WReS<sub>4</sub> (Cm, monoclinic), 2D sheet, layer count 1 / MS-PBEl / WF: 4.19 eV
La3FeC3 (Cmcm), (100) surface, 8.6 Å film / r2SCAN meta-GGA (remark: doubtful) / WF: 2.64 eV
VGe (P213), (001) surface, 9.6 Å film / WC / WF: 4.04 eV
Ti<sub>2</sub>CSb (R-3m, rhombohedral), (11-20) slab, 9.6 Å thick film / rev-vdW-DF2 / WF: 4.06 eV
Hf2NiSi2 (P4/mbm), (100) surface, 9.2 Å film / HSE06 hybrid DFT / WF: 3.59 eV
VNi3 (Pmmn), (100) surface, 4.0 Å film / HSE12s / WF: 4.96 eV
L12 DyAl<sub>3</sub>, (111) slab, 7.3 Å thick film / DFT (PBEsol) / WF: 3.85 eV
RuCo<sub>2</sub>Ni<sub>2</sub> (C2/m, monoclinic), (100) slab, 7.2 Å thick film / HSE06 hybrid DFT (remark: doubtful) / WF: 4.40 eV
ScRu<sub>2</sub>P<sub>2</sub> (I4/mmm, tetragonal), (100) slab, 7.9 Å thick film / optB86b-vdW / WF: 4.65 eV
CaTiIr<sub>2</sub>Ge (I-4m2, tetragonal), (100) slab, 8.1 Å thick film / r2SCAN meta-GGA / WF: 3.72 eV
Pd2AuBi4 (R-3m), (10-11) surface, 11.8 Å film / DFT-LDA / WF: 4.24 eV
TaNb<sub>2</sub>Mo<sub>3</sub> (Amm2, orthorhombic), (110) slab, 7.8 Å thick film / r2SCAN+SOC / WF: 3.85 eV